Calculated properties

| formula | case | theory | Ga-As Wiberg bond order (bond to the leaving group) | intrinsic atomic orbital charge on the central Ga [e] | intrinsic atomic orbital charge on the leaving As [e] | Ga-O Wiberg bond order (forming bond) |
|---|---|---|---|---|---|---|
| first transition state in the aqueous cleavage of the Ga-As bond of Ga(OH)2(H2O)-AsH2 (a cluster model of GaAs) by acetic acid | 3 further explicit waters, etchant at 1 mol/L, a path on which the metal first binds the new group; at this point: Ga-O forms and H transfer | ωB97M-V/SMD//B3LYP-D4 | 0.96 | 1.02 | -0.14 | 0.26 |